rev-vdW-DF2 gives the zirconium tin sulfide ZrSn$_{3}$S$_{8}$ [P2/m] an average distance between S and its 3 nearest neighbours of 2.592 Å.
DFT-r2SCAN predicts that a neutral indium interstitial (In$_{\mathrm{i}}$) in Pd-In-Bi compound Pd$_{8}$In$_{2}$Bi [P4/mmm] (33-atom cell, from the pure elements) has a formation enthalpy of 0.18 eV.
LDA (VWN) gives the (001) facet of Ca-Pd-In compound CaPdIn$_{2}$ [Cmcm] (15.5 Å film) (remark: doubtful: it includes the strain energy of another functional's geometry) an E$_{surf}$ of 1.26 J m-2.
DFT-PBEsol gives substitutional sulfur on the chlorine site (SCl) (site 2 of 2) in Rb$_{4}$AuICl$_{2}$ [P2/m] (1 in 8) a calculated largest eigenvalue gap in the neighborhood of the Fermi level of 2.946 eV and a calculated energy gap between occupied and unoccupied states of 0.175 eV.
HSE12s predicts that the (11-20) facet of Sc-Pt-Ni compound Sc$_{4}$PtNi$_{3}$ [R-3m] (8.9 Å film) has a work function Φ of 3.51 eV.
r²SCAN+SOC gives the (100) facet of Pd-Au-Bi compound Pd$_{2}$Au$_{2}$Bi [P4/mbm] (14.5 Å film) a density of states within about 0.2 eV of the Fermi energy of 0.432 states/eV per atom.
r²SCAN+D3(BJ)-ATM gives a neutral oxygen vacancy (VO) in yttrium copper oxide YCu$_{6}$O$_{8}$ [Fm-3m] (60-atom cell, from the pure elements) (remark: doubtful: it includes the strain energy of another functional's geometry) a formation enthalpy of 2.45 eV.
DFT-PBEsol gives the (010) facet of lead tin selenide Pb$_{5}$Sn$_{2}$Se$_{7}$ [C2/m] (13.4 Å film) an E$_{surf}$ of 0.33 J m-2.